Sb3As5Se12 [Pm] was studied in SOGGA (remark: doubtful: it includes the strain energy of another functional's geometry), where its formation energy referenced to the Pnma phases of Sb2Se3 and As2Se3 equals 12.39 meV per atom.